DFT results

r2SCAN-D4/SMD//B3LYP-D4 gives the aqueous cleavage of the Ge-H bond of Ge(SiH3)(OH)2-H (a cluster model of SiGe) by HF (3 further explicit waters, etchant at 1 mol/L, direct path with no adduct) (remark: this method missed its lab check) a Gibbs energy of the reactant complex relative to the separated reactants (25 °C) of 12.1 kJ/mol, a Gibbs energy of the transition state relative to the separated reactants (Ge-F forms, Ge-H breaks and H transfer, 25 °C) of 88.5 kJ/mol and a Gibbs energy of the product complex relative to the separated reactants (25 °C) of -20.5 kJ/mol.

PBEsol on rescaled r2SCAN geometries gives an additional H atom in a-W2N (in one cell, at the most stable site, with nearby atoms W 1.94, W 1.96, W 1.98 Å away, without zero-point energy) (remark: not checked against measurements; a learned potential made the glass) a solution energy at the most stable site (per atom, from H2 gas) of -0.51 eV.

harmonic transition-state theory on rev-vdW-DF2 gives CHOH* ⟶ HCO* + H* at the Ni-terminated (100) facet of δ-phase Ni2Si (lattice constants b < a < c) (remark: this method missed its lab check on barriers) a log10 of the forward rate constant in s⁻¹ (200 °C) of 9.5, a log10 of the forward rate constant in s⁻¹ (300 °C) of 10.2, a log10 of the forward rate constant in s⁻¹ (400 °C) of 10.6 and a log10 of the backward rate constant in s⁻¹ (300 °C, per site at unit coverages) of 5.0.

ωB97M-V//ωB97X-D3(BJ) predicts that gaseous ZrMe2 (name: dimethylzirconium) (remark: not checked against measurements) has an anion vertical detachment energy of 0.74 eV.